Calculated properties

(In, V) co-doped rutile TiO2 with 1 In and 1 V on Ti sites in 8 formula units, lowest-energy configuration found, zero stress, space group P1 / r²SCAN+rVV10 (remark: not checked against measurements) / ECoN(V): 4.2 / maximum V displacement from the ideal position: 0.31 Å / average bond length dav of In: 2.117 Å / shortest nearest-neighbour bond length at In sites: 2.070 Å / ECoN(In): 5.9 / maximum In displacement from the ideal position: 0.03 Å
antipolar orthorhombic (Pbca) HfO2 with V on 12.5% of the cation sites and N on 6.25% of the anion sites, stress-free, one quasi-random Hf28V4O60N4 cell / r²SCAN+rVV10 / ECN of V: 3.7 / average first-shell bond length of V: 1.852 Å / ECN of Hf: 6.8 / average first-shell bond length of Hf: 2.129 Å / ECN of O: 3.4 / average first-shell bond length of O: 2.119 Å